Computed values

| Formula | Functional | Eckart tunnelling factor κ at 100 °C for the highest TS | Eckart tunnelling factor κ at 200 °C for the highest TS | Eckart tunnelling factor κ at 300 °C for the highest TS | Eckart tunnelling factor κ at 400 °C for the highest TS |
|---|---|---|---|---|---|
| the gas-phase silylation InCp + SiH4 → In(SiH3) + CpH | ωB97M-V//ωB97X-D3(BJ) | 4.9 | 2.5 | 1.8 | 1.5 |